Calculated properties

## rhombohedral PbSiAsSb (R3m), freestanding sheet, 2-layer stack
rev-vdW-DF2 results
remark: doubtful
workfunction: 4.94 eV

## Cu2Sb (P4/nmm), (001) surface, 18.4 Å film
PBEsol results
workfunction: 4.49 eV

## tetragonal InCr<sub>2</sub> (I4/mmm), (110)-oriented surface, d<sub>slab</sub> = 6.4 Å
r2SCAN+rVV10 results
workfunction: 4.67 eV

## CoCu4 (C2/m), (100) surface, 3.7 Å film
WC results
workfunction: 4.84 eV

## WC-type vanadium mononitride (P-6m2), (11-20)-oriented surface, d<sub>slab</sub> = 6.9 Å
RPBE results
workfunction: 3.96 eV
observed: VN (Fm-3m): work function 2.75 eV (thermionic emission)

## PbTl, slab model of the (11-20) surface, ~10 Å thick ({110} of the parent cubic lattice)
PBEsol results
workfunction: 3.78 eV

## CoAg2Cu (P4mm), (110) surface, 7.7 Å film
LDA results
workfunction: 4.77 eV

## TiIrO4 (Cmmm), (100) surface, 9.6 Å film
PBEsol results
workfunction: 5.90 eV

## tetragonal VSb<sub>2</sub> (vanadium diantimonide) (I4/mcm), (101)-oriented surface, d<sub>slab</sub> = 4.2 Å
LDA results
workfunction: 4.47 eV

## hexagonal Fe<sub>6</sub>NbGe<sub>6</sub> (P6/mmm), (10-11)-oriented surface, d<sub>slab</sub> = 3.8 Å
PBE results
workfunction: 4.54 eV

## WGeSi, slab model of the (100) surface, thickness ~8 Å, Ta replacing the outermost Ge atoms
LDA results
workfunction: 4.63 eV

## hexagonal VAl (P-6m2), (11-20)-oriented surface, d<sub>slab</sub> = 6.8 Å
PBEsol results
workfunction: 4.05 eV

## rhombohedral Ti<sub>4</sub>C<sub>3</sub>N (R-3m), (11-20)-oriented surface, d<sub>slab</sub> = 7.6 Å
BLYP results
workfunction: 3.31 eV

## Nb (niobium metal), slab model of the (111) surface, thickness ~8 Å, Ag replacing the outermost Nb atoms
PBEsol results
workfunction: 4.21 eV

## tetragonal Rh<sub>2</sub>WTi (P4/mmm), (110)-oriented surface, d<sub>slab</sub> = 5.9 Å
r2SCAN results
workfunction: 4.39 eV

## orthorhombic WNbS<sub>4</sub> (Pmma), freestanding sheet, 1L
r2SCAN+rVV10 results
workfunction: 6.08 eV

## trigonal HfTe<sub>2</sub> (hafnium ditelluride) (P-3m1), freestanding sheet, 4-layer stack
r2SCAN results
workfunction: 4.83 eV

## orthorhombic PbMg (Pmma), (001)-oriented surface, d<sub>slab</sub> = 21.4 Å
PBE results
workfunction: 3.99 eV

## trigonal CuAl<sub>2</sub> (P-3m1), (0001)-oriented surface, d<sub>slab</sub> = 12.4 Å
LDA results
workfunction: 4.41 eV

## VSc<sub>2</sub>N<sub>3</sub>, slab model of the (10-10) surface, ~8 Å thick ({211} of the parent cubic lattice)
r2SCAN results
workfunction: 2.93 eV

## tetragonal Nb<sub>2</sub>CN (P4/mmm), (110)-oriented surface, d<sub>slab</sub> = 6.6 Å
PBE results
workfunction: 3.40 eV

## Al<sub>4</sub>Sr, slab model of the (100) surface, thickness ~9 Å, La replacing the outermost Sr atoms
RPBE results
workfunction: 3.85 eV

## Au (gold), slab model of the (311) surface, thickness ~12 Å, Al replacing the outermost Au atoms
PBEsol results
workfunction: 4.70 eV

## monoclinic CdPtHf<sub>4</sub> (C2/m), (100)-oriented surface, d<sub>slab</sub> = 17.3 Å
PBEsol results
workfunction: 4.20 eV